Computed values

| Formula | Case | Functional | Remark | QCC C_Q for In-115 [MHz] |
|---|---|---|---|---|
| amorphous oxide of In and Zn in the atomic ratio 5:1 | In atom (bonded to 6 O at 2.04 to 2.39 Å), defect-free, quenched sample 5 | LAK on r2SCAN geometries | such values missed their lab check, which had only other elements; a learned potential made the glass | -324 |
| amorphous oxide of In and Zn in the atomic ratio 2:1 | In atom (bonded to 7 O at 2.15 to 2.50 Å), defect-free, quenched sample 4 | r2SCAN with semicore states | such values missed their lab check, which had only other elements; a learned potential made the glass | 151 |